{"compound": "Nb₃AsP₂", "space_group": "#43", "method": "DFT-PBEsol", "enthalpy of formation [eV atom⁻¹]": -0.97}
{"compound": "Al₂Si₂TeSe", "space_group": "#10", "method": "MS2", "remark": "doubtful: it includes the strain energy of another functional's geometry", "enthalpy of formation [eV atom⁻¹]": -0.43}
{"compound": "Nb4GeC2Sb", "space_group": "P-6m2", "method": "BEEF-vdW", "remark": "doubtful: it includes the strain energy of another functional's geometry", "enthalpy of formation [eV atom⁻¹]": -0.48}
{"compound": "Y₂Pt₄InGa", "space_group": "#164", "method": "MS0", "remark": "doubtful: it includes the strain energy of another functional's geometry", "enthalpy of formation [eV atom⁻¹]": -1.06}
{"compound": "Cu₃AgZn₂Si₂S₈", "space_group": "#5", "method": "DFT-r2SCAN", "enthalpy of formation [eV atom⁻¹]": -0.66}
{"compound": "RhIr₈", "space_group": "#139", "method": "MACE-MPA-0 (machine-learned potential)", "enthalpy of formation [eV atom⁻¹]": -0.01}
{"compound": "anti-NiAs-type rhodium monoboride", "method": "DFT (LDA)", "remark": "doubtful: it includes the strain energy of another functional's geometry", "enthalpy of formation [eV atom⁻¹]": -0.38}
{"compound": "TiFeAs", "space_group": "#189", "method": "DFT-PBEsol", "enthalpy of formation [eV atom⁻¹]": -0.78}
{"compound": "chalcopyrite AGS", "method": "revTPSS", "remark": "doubtful: it includes the strain energy of another functional's geometry", "enthalpy of formation [eV atom⁻¹]": -0.44, "experiment": "formation enthalpy -302.8 kJ/mol, or -0.7846 eV/atom (298 K, EMF)"}
{"compound": "Ag7Au2", "space_group": "C2/m", "method": "DFT-HSE06", "enthalpy of formation [eV atom⁻¹]": -0.03}
{"compound": "Al₈As₃PSb₄", "space_group": "#5", "method": "rSCAN", "remark": "doubtful: it includes the strain energy of another functional's geometry", "enthalpy of formation [eV atom⁻¹]": -0.45}
{"compound": "WMo3Se8", "space_group": "Cm", "method": "r2SCAN+D3(BJ)", "remark": "doubtful: it includes the strain energy of another functional's geometry", "enthalpy of formation [eV atom⁻¹]": -0.72}